Calculated properties

Compound; Case; Functional; Remark; Result
CHNH2/Ni(111); -; rev-vdW-DF2; -; "shortest C–Ni bond length between adsorbate and surface 1.89 Å; shortest N–Ni bond length between adsorbate and surface 1.97 Å; C–H bond distance in the adsorbate 1.10 Å; C–N bond distance in the adsorbate 1.47 Å; N–H bond distance in the adsorbate 1.03 Å"
CH3C(CH2)NC(CH3)NC(CH3)CH3 adsorbed on Ni-terminated δ-Ni2Si(100) (axes b < a < c); -; rev-vdW-DF2; -; "shortest C–Ni bond length between adsorbate and surface 2.00 Å; shortest N–Ni bond length between adsorbate and surface 1.92 Å; shortest N–Si bond length between adsorbate and surface 1.81 Å; longest C-C bond length in the adsorbate 1.53 Å; longest intra-adsorbate C-N bond length 1.48 Å"
CF2 on clean NiAl(110); coverage 1.08 per nm², intact; r2SCAN+rVV10; at best metastable, as a reacted form is lower in r2SCAN+rVV10; "shortest bond from adsorbate C to surface Ni 1.79 Å; largest change in C–F bond distance upon adsorption 0.014 Å"